| compound | space group | system | method | shear modulus (at small strain) [GPa] |
|---|---|---|---|---|
| LiTaO₃ | R3c, no. 161 | LiNbO₃-type phase, under pure shear stress on (112̄0) along [11̄00] | r²SCAN | 94 |
| ZrB₂ | P6/mmm, no. 191 | AlB₂-type phase, under pure shear stress on (101̄0) along [0001] | r²SCAN | 257 |